DFT results

ZnAlSbTe(11-20) slab (space group No. 160), ZnAlSbTe termination above ZnAlSbTe, from the bulk band edges by HSE06 => valence band maximum below the vacuum level 5.34 eV